Calculations on triclinic AlGe (space group P-1) with r²SCAN yield an elastic stiffness C44 of 39.2 GPa, an elastic stiffness C55 of 32.3 GPa, an elastic stiffness C66 of 49.9 GPa, an elastic stiffness C14 of 4.9 GPa, an elastic stiffness C15 of -8.1 GPa and an elastic stiffness C16 of -4.0 GPa.

Calculations on cubic SnV6Sb (space group Pm-3) with r²SCAN yield a principal component of the electric field gradient at the vanadium site of -1.59 ×10²¹ V/m², an asymmetry parameter η of the V EFG tensor of 0.58, a size of the V NMR quadrupolar coupling C_Q of 2.00 MHz, a maximum vanadium nuclear quadrupole resonance (NQR) frequency of 0.415 MHz, a principal component of the electric field gradient at the tin site of 0.00 ×10²¹ V/m² and a principal component of the electric field gradient at the antimony site of 0.00 ×10²¹ V/m².

With r²SCAN, we obtain for ScPdAgIn (space group F-43m) an elastic shear modulus of 34.3 GPa, a modulus of elasticity of 93.4 GPa, a Poisson's ratio of 0.36, a volumetric mass density of 8.51 g/cc, a bulk modulus −V(∂P/∂V) of 113 GPa and a universal anisotropy index A^U of 3.1.

With r²SCAN, we obtain for W2Rh5Pt5 (space group C2/m) an electronic density of states at the Fermi level N(E_F) of 0.79 per eV per atom.

Calculations on ZnNi2AsO6 (space group P1) with r2SCAN+U yield a net magnetic moment μ of 0.00 Bohr magnetons per atom.

With r2SCAN+rVV10, we obtain for tetragonal SnBeCu2Te4 (space group I-4) an elastic shear modulus of 27.5 GPa, a modulus of elasticity of 71.0 GPa, a Poisson's ratio of 0.29, a volumetric mass density of 5.96 g/cc, a bulk modulus −V(∂P/∂V) of 56.6 GPa and a universal anisotropy index A^U of 0.63.

With r²SCAN, we obtain for monoclinic Mo5W7 (space group C2/m) a reflectivity (450 nm) of 54 %, a reflectivity (550 nm) of 57 %, a reflectivity (633 nm) of 57 % and a reflectivity (650 nm) of 57 %.

Calculations on tetragonal Zn2Ni5Ge (space group I4/mmm) with r²SCAN yield a V/N of 11.3 Å3/atom.